First-principles data

trigonal KMnVF6 (P312), (11-20) surface, 5.5 Å film by HISS => calculated band gap 5.70 eV
monoclinic BeTlBr3 (C2/m), (001) surface, 10.8 Å film by r2SCAN+rVV10 => surface energy σ 0.14 J m-2
trigonal Mn2CoO6 (P-31m) by HSE03 (remark: doubtful) => calculated band gap 2.27 eV
tetragonal Sr2ZnSi2O7 (P-421m), indium on the zinc site, 1 in 4 by PET-OMat-S (machine-learned potential) => energy of substitution 1.34 eV